Calculated properties

formula & method & remark & log10 of the forward rate constant in s⁻¹ (200 °C, per site at unit coverages) & log10 of the forward rate constant in s⁻¹ (300 °C, per site at unit coverages) & log10 of the forward rate constant in s⁻¹ (400 °C, per site at unit coverages) \\
\hline
H$_2$O* + Cl* → HCl* + OH* step on the (100) surface of Rh & harmonic transition-state theory on r2SCAN+rVV10//rev-vdW-DF2 & the same calculation in rev-vdW-DF2 missed its lab check on barriers; only an estimate, as no saddle converged; a reactant or product has no intact minimum & -5.2 & -2.0 & 0.2 \\